First-principles data

Task: estimate the MACE-MPA-0 (machine-learned potential) result for ordered Ta₀.₅Nb₀.₅P (space group Imm2) (+0.5% uniaxial strain along [100]) (remark: without LO-TO splitting).
Answer: highest zone-center phonon 308 cm⁻¹

Q: What does PET-OMat-S (machine-learned potential) give for NiAu₇ (space group Fm3̄m) (remark: without LO-TO splitting)?
A: The highest zone-center phonon is 159 cm⁻¹.

Q: What does CHGNet 0.3.0 (machine-learned potential) give for CaCdCo₄O₈ (space group F4̄3m) (remark: without LO-TO splitting)?
A: The highest zone-center phonon is 605 cm⁻¹.

Q: What does PET-MAD-S 1.6+D3(BJ) (machine-learned potential) give for Sc4GaN5 (space group R3m) (remark: without LO-TO splitting)?
A: The highest zone-center phonon is 697 cm⁻¹.